DFT results

formula & symmetry & case & functional & result \\
\hline
VSi₄C₄Sn & No. 8 & - & GGA-PBEsol & density of states within about 0.2 eV of the Fermi level 0.258 states/eV per atom; spin polarisation near the Fermi level -74.45 %; largest spin moment on one atom 0.723 μB \\
ScNiAl₂ & No. 63 & - & N12 & density of states within about 0.2 eV of the Fermi level 0.465 states/eV per atom \\
CaMgHg₂Zn₃S₇ & No. 8 & at 0.5 gigapascals & HSE & lattice constant a 29.20 Å; lattice constant b 4.016 Å; lattice constant c 5.631 Å; density 4.540 g/cm³; mean distance to the nearest neighbour 2.404 Å; shortest distance from S to its first shell of neighbours 2.324 Å \\
ordered Cr₄In₀.₅Ga₀.₅ & No. 83 & shear strain of +1.5% between the [110] and [001] directions & MS-B86bl & calculated band gap 0.0 eV \\